Simulation summary

When a neutral Rh-site vacancy (V_Rh) in In5Rh2Zn (P42/m) (32-atom cell) is calculated with PBEsol, the density of states within about 0.4 eV of the Fermi level is 0.314 states/eV per atom.
When Ca3InRh8 (R3m) is calculated with HSEsol, the density of states within about 0.4 eV of the Fermi level is 0.583 states/eV per atom.
We ran MS1 on PtSe8Sn2Ta (P3m1) and found that its density of states within about 0.4 eV of the Fermi level is 0.196 states/eV per atom.
When neutral Al on the Ge site (Al_Ge) (site 5 of 5) in AlGe7Zr4 (C2) (48-atom cell) is calculated with PBEsol (remark: doubtful: it relaxed to a cell whose proportions differ from the given one's by over 8%), the density of states within about 0.4 eV of the Fermi level is 0.239 states/eV per atom.
We ran LDA on Te substituting for Se (4-fold site) in Co4GaSe8 (I-4m2) (1 in 16) and found that its density of states within about 0.4 eV of the Fermi level is 0.622 states/eV per atom.
When a neutral Ni vacancy in HfTiMoNi (P4mm) (32-atom cell) is calculated with optPBE-vdW, the density of states within about 0.4 eV of the Fermi level is 0.913 states/eV per atom.
We ran rVV10 on a neutral Se self-interstitial (Se_i) in ordered Zr0.2Ti0.8Se2 (P-3m1) (45-atom cell) and found that its density of states within about 0.4 eV of the Fermi level is 0.406 states/eV per atom.
When NiAs-type AlAs (P63/mmc) is calculated with rMS-RPBEl (remark: doubtful), the density of states within about 0.4 eV of the Fermi level is 0.188 states/eV per atom.
When Mn4CrO8 (C2/m) is calculated with v2-sregTM (remark: not the ground state), the density of states within about 0.4 eV of the Fermi level is 0.242 states/eV per atom, the spin polarisation near the Fermi level is -36.72 % and the largest spin moment on one atom is 4.323 μB.
We ran r2SCAN+SOC on W on the Nb site (W_Nb) (site 2 of 2) in alpha-niobium hemicarbide (Pnma) (1 in 16) and found that its density of states within about 0.4 eV of the Fermi level is 0.331 states/eV per atom.
We ran LDA on ordered In0.5Ga2.5S4 (P2/m) and found that its density of states within about 0.4 eV of the Fermi level is 0.191 states/eV per atom.
When As4La5P2Y (C2/m) is calculated with r2SCAN, the density of states within about 0.4 eV of the Fermi level is 0.086 states/eV per atom and the energy of mixing from La3PAs2 and Y3PAs2 in the Immm structure is 13.80 meV/atom.